First-principles data

In the lab, SnHfCo2 (Fm-3m) shows a density of 11.56 g/cm³ (AlCu2Mn type, X-ray density). Within r2SCAN meta-GGA, Heusler SnHfCo2 is found to have a density of 11.48 g/cm³, an energy above competing phases of -62 meV/atom, a cohesive energy of 5.16 eV/atom and a states at Fermi level of 0.18 per eV per atom. BaSi2B2O8 in Pnma was studied in r2SCAN meta-GGA, where its density equals 3.75 g/cm³, its energy above competing phases equals -14 meV/atom and its cohesive energy equals 6.57 eV/atom. TiHfN in Cmmm was studied in r2SCAN meta-GGA, where its density equals 9.64 g/cm³, its energy above competing phases equals 19 meV/atom, its cohesive energy equals 6.67 eV/atom and its states at Fermi level equals 0.42 per eV per atom. Measurements on Ag2BaGeS4 (I-42m) find a density of 4.898 g/cm³ (tetragonal, calculated from X-ray cell). Within r2SCAN+rVV10, Ag2BaGeS4 in I-42m is found to have a density of 4.95 g/cm³, an energy above competing phases of -31 meV/atom and a cohesive energy of 4.05 eV/atom.